{"formula": "amorphous Si3N4 with surface densities of 4.3 NH2 and 4.3 NH per nm²", "case": "MoO2Cl2 adsorbed on a full inhibitor layer of octylphosphonic acid (bound by OctPO3H2 + NH2* → PC8H18O3* + NH3; 4.3 per nm²), less one molecule per cell,, supercell area 1.16 nm², p_gas = 10 Pa", "xc": "transition-state theory on HSE06-D3(BJ)//r²SCAN+rVV10", "remark": "not checked against measurements; one patch of a glass that a learned potential made; the reference layer relaxed to a lower form; the slab has a lower form; with estimated vibrations", "log10 of the equilibrium fractional coverage by the intact molecule, ignoring reactions (400 °C)": -8.8}
{"formula": "a-MoO3 surface (4.1 OH nm⁻²) representing the native oxide of molybdenum", "case": "reaction Ru(tmm)(CO)3 → Ru(tmm)(CO)2* + CO (Ru(tmm)(CO)3 = tricarbonyl(trimethylenemethane)ruthenium) at a full inhibitor layer of butylphosphonic acid (bound by BuPO3H2 + OH* → PC4H10O3* + H2O; 3.4 per nm²), supercell area 1.46 nm², p_gas = 10 Pa", "xc": "transition-state theory on HSE06-D3(BJ)//r²SCAN+rVV10", "remark": "not checked against measurements; from a constrained structure, not a true saddle; one patch of a glass that a learned potential made; with estimated vibrations", "log10 of the rate constant of the reaction from the adsorbed state in s⁻¹ (250 °C)": -9.9}
{"formula": "bare TiN(100)", "case": "reaction [C4H9S]* + WF6 → F* + [C4H9S]WF5 at a full inhibitor layer of butanethiol (bound by BuSH → C4H9S* + ½ H2; 5.6 per nm²), less one molecule per cell,, 1.78 nm² cell, gas at 10 Pa", "xc": "transition-state theory on optB88-vdW//r²SCAN+rVV10", "remark": "not checked against measurements; from a constrained structure, not a true saddle; other bonds change too; the reference layer relaxed to a lower form; the top may be a constrained point on the way into the layer; with estimated vibrations", "log10 of the net rate per site in s⁻¹, ignoring competing reactions (250 °C)": -2.0, "log10 of the net rate per site in s⁻¹, ignoring competing reactions (400 °C)": -1.7, "log10 of the net rate per site in s⁻¹, ignoring competing reactions (550 °C)": -1.5}
{"formula": "pristine Cu(111)", "case": "reaction [C2H3O2]* + HfI4 → I* + [C2H3O2]HfI3* at a full inhibitor layer of acetic acid (bound by AcOH → C2H3O2* + ½ H2; 6.7 per nm²), less one molecule per cell,, supercell area 1.48 nm², p_gas = 10 Pa", "xc": "transition-state theory on rev-vdW-DF2//r²SCAN+rVV10", "remark": "not checked against measurements; from a constrained structure, not a true saddle; the top may be a constrained point on the way into the layer; with estimated vibrations", "log10 of the net rate per site in s⁻¹, ignoring competing reactions (150 °C)": -4.9, "log10 of the net rate per site in s⁻¹, ignoring competing reactions (250 °C)": -4.2, "log10 of the net rate per site in s⁻¹, ignoring competing reactions (350 °C)": -3.6}